DFT (PBEsol) gives the vacancy-C pair (V_O–C_O) in α-aluminum oxide (R-3c) (in the lowest-energy configuration along its migration path) (remark: a rival form or path lies close; not checked against measurements) a lowest principal value of the elastic dipole (positive if it expands the crystal) (charge 0) of 2.0 eV, a middle principal value of the elastic dipole (positive if it expands the crystal) (charge 0) of 16.4 eV and a highest principal value of the elastic dipole (positive if it expands the crystal) (charge 0) of 17.0 eV.